DFT results

formula, space group, functional, remark, "dissociative adsorption barrier of gas-phase CH4 (MLIP, on MLIP-relaxed structures) [eV]", activation energy for CH4* dissociation (ML potential energies and geometries) [eV], transition-state energy for CH4 dissociation (MLIP energies and geometries) [eV], "CH4 dissociation final-state energy E_FS (adjacent fragments, ML potential energies and geometries) [eV]"
Y2CrO6(310), C2/c, "PET-MAD, on structures that it relaxed and DFT didn't", "on (310), C next to Y, H to O", 1.00, 1.31, 1.00, 0.97